DFT results

- Ca2ZnN2(100) surface (I4/mmm), 7.1 Å thick layer: TPSS WF 2.45 eV
- TiNi2Cu(001) surface (Pmmn), 4.4 Å thick layer: LDA WF 4.53 eV
- SrNi3Ge2(10-10) surface (P63/mmc), 3.5 Å thick layer: r2SCAN WF 4.38 eV
- VNi8(100) surface (I4/mmm), 11.1 Å thick layer: r2SCAN (remark: doubtful) WF 4.59 eV
- NbMoO4(100) surface (I-4m2), 4.0 Å thick layer: HSE12s+SOC WF 4.19 eV
- Ni2AgCuIn2(11-20) surface (P3m1), 6.5 Å thick layer: PBEsol WF 4.59 eV
- HfCrN(100) surface (P4/nmm), 4.6 Å thick layer: r2SCAN (remark: doubtful) WF 3.77 eV
- La3Cu2Zn(110) surface (P4/mmm), 5.1 Å thick layer: HISS WF 2.65 eV